Calculated properties

Cl10 Mg3 Rb4 [I4/mmm] / r²SCAN+rVV10 / ab-plane hole mass: 2.3 m₀ / hole effective mass along the c axis: 41 m₀
F6 K2 La1 Na1 [P21/c] / r²SCAN / hole effective mass along the c axis: 8.2 m₀ / effective hole mass parallel to b: 20 m₀
Tl2NpPu2S6 [C2/m] / r²SCAN+rVV10 / valence-band hole effective mass at an angle of 3° to a: 15 m₀ / effective hole mass parallel to b: 18 m₀
RbF·2H2O [Pmc21] / r²SCAN+rVV10 / hole effective mass along the c axis: 4.2 m₀ / effective hole mass parallel to b: 8.6 m₀ / hole mass along the a-axis: 11 m₀
Ba1 Cu2 O4 Sr1 [Amm2] / r²SCAN / hole mass along the a-axis: 0.31 m₀ / hole effective mass along the c axis: 11 m₀ / effective hole mass parallel to b: 43 m₀
O7 V1 Y3 [C2221] / r²SCAN / hole mass along the a-axis: 1.0 m₀ / hole effective mass along the c axis: 2.9 m₀ / effective hole mass parallel to b: 3.0 m₀
germanous oxide (GeO) [Pca21] / r²SCAN+rVV10 / effective hole mass parallel to b: 0.55 m₀ / hole effective mass along the c axis: 1.3 m₀ / hole mass along the a-axis: 2.0 m₀
Ag2 Ba1 O4 [I41/a] / r²SCAN / ab-plane hole mass: 6.3 m₀ / hole effective mass along the c axis: 4.9 m₀
GeH3SCl3 [Cm] / r²SCAN+rVV10 / hole effective mass along a direction 5° from [10−1]: 0.30 m₀ / effective mass of holes in the plane normal to that direction: 0.32 m₀
La5Mg2Mn3O15 [P-1] / r²SCAN+U / hole mass along the a-axis: 0.27 m₀ / hole effective mass along a direction 2° from [1−1−1]: 49 m₀
O8 P2 Sr1 Zr1 [C2/m] / r²SCAN / effective hole mass parallel to b: 2.0 m₀ / hole effective mass along a direction 20° from [10−1]: 4.8 m₀
Na3LiSe2 [P-4m2] / r²SCAN / ab-plane hole mass: 2.1 m₀ / hole effective mass along the c axis: 2.2 m₀